Computed values

| Compound | Symmetry | Method | Shear modulus G [GPa] | Modulus of elasticity in tension [GPa] |
|---|---|---|---|---|
| LaYF6 | #31 | r2SCAN | 44 | 116 |